Computed values

CuCd2GaS4 [I-42m] by PET-MAD-S 1.6+D3(BJ) (machine-learned potential) => elastic constant C44 30.15 GPa, Poisson's ratio (Hill average) 0.360, longitudinal speed of sound in a polycrystal 4.604 km/s, transverse speed of sound in a polycrystal 2.154 km/s, elastic Debye temperature 259.8 K
Zr3TiAs4 [P3m1] by SevenNet-l3i5 (machine-learned potential) => energy of formation -1.1 eV per atom
Sn6Si3C [I-4m2], at 1 GPa by r²SCAN => volume 26 Å³ per atom
MgZn7O8 [Cm], -0.8% biaxial strain in the (100) plane by rigid-ion Morse (force field) => energy relative to the unstrained cell 0.854 meV/atom, mean in-plane stress, positive in tension -1.473 GPa
BaMg5Hg2 [Immm] by r²SCAN => density of states within about 0.2 eV of the Fermi level 0.495 states/eV per atom
SiO2 [P6322], -2.4% uniaxial strain along [11-20] by HSE06 (remark: doubtful: the cells may differ in a second way, such as a distortion that only some of them made, so their differences needn't come from the stated change) => lattice constant a 5.081 Å, lattice constant c 8.472 Å, mean transverse strain -0.216 % [measured: unstrained SiO2 (β-tridymite (intermediate), P6322): a = 5.01 Å]
L12 TiAl3 [Pm-3m], +0.75% biaxial strain in the (001) plane by r²SCAN => reflectance at 589 nm 49.70 %, refractive index at 589 nm 3.441, extinction coefficient at 589 nm 2.765, refractive index at 193 nm 0.999, extinction coefficient at 193 nm 3.296
CoNi2Cu3Al6 [Pm], +3% biaxial strain in the (001) plane by PBEsol => longest distance from Ni to its first shell of neighbours 2.560 Å, strain normal to the (001) plane -2.729 %